First-principles data

| Compound | Symmetry | System | Functional | Remark | Result |
|---|---|---|---|---|---|
| ScInN<sub>2</sub> | P3m1 | neutral missing indium atom (V<sub>In</sub>), (0001)-oriented, in-plane biaxial strain of -2%, supercell size 36 atoms | PW91 | - | net spin moment of the cell 3 μB; largest spin moment on one atom 0.614 μB |
| InAlAsSb | P3m1 | (11-20)-oriented surface, 4.3 Å thin film | LDA | - | ionization energy 5.49 eV |
| Pb2TeS | R-3m | (11-20) surface, 8.9 Å film | r²SCAN | doubtful: it includes the strain energy of another functional's geometry | surface energy 0.27 J/m2 |
| wurtzite magnesium telluride | P6<sub>3</sub>mc | bismuth replacing magnesium (Bi<sub>Mg</sub>), sublattice concentration 1/18 | PBEsol+D3(BJ) | - | net spin moment of the cell 1 μB; largest spin moment on one atom 0.240 μB |
| PbRuO3 | I4/mcm | - | SevenNet-0 (machine-learned potential) | - | formation energy -0.98 eV/atom |
| InGa<sub>2</sub>P<sub>2</sub>As | Imm2 | (0 1 0)-oriented surface, 8.0 Å thin film | PW91 | - | electron affinity 3.93 eV |
| LaAlSi | I4<sub>1</sub>md | neutral antisite lanthanum on the aluminum sublattice (La<sub>Al</sub>), 30-atom simulation cell | GGA-PBE | - | mean outward shift of the defect site's first shell of neighbours 0.181 Å; largest shift of a host atom 0.266 Å |
| 4Hb-TaSe2 | P63/mmc | sheet, 3 layers | LDA | - | work function 5.05 eV |